Simulation summary

1. amorphous ZrO2 sandwiched between two Pt(111) electrodes, model's 2 Zr atoms bonded to five O and two Pt in the amorphous ZrO2 in a stack: PBEsol on r2SCAN geometries (remark: atoms' shifts narrowly missed their lab check; one small model of the interface; the shift's zero is unsure by a few tenths of an eV) average initial-state Zr 3d core-level shift relative to the mean line in amorphous ZrO2 3 to 5.5 Å from the metal 0.03 eV, lower end of the range of initial-state Zr 3d XPS shifts relative to the mean line 3 to 5.5 Å away from the metal in amorphous ZrO2 -0.11 eV, maximum Zr 3d initial-state CLS with respect to the average line position 3–5.5 Å from the metal in a-ZrO2 0.17 eV
2. orthorhombic Hf0.5Zr0.5O2(100) on amorphous SiO2, model's 24 Zr atoms bonded to seven O in the orthorhombic Hf0.5Zr0.5O2 in a stack: PBEsol on HSE06 geometries (remark: atoms' shifts narrowly missed their lab check; one small model of the interface; the alloy is an ordered stand-in) mean initial-state Zr 3d binding-energy shift (relative to the mean line inside the orthorhombic Hf0.5Zr0.5O2) -0.06 eV, lowest initial-state Zr 3d binding-energy shift (relative to the mean line inside the orthorhombic Hf0.5Zr0.5O2) -0.74 eV, highest initial-state Zr 3d binding-energy shift (relative to the mean line inside the orthorhombic Hf0.5Zr0.5O2) 0.17 eV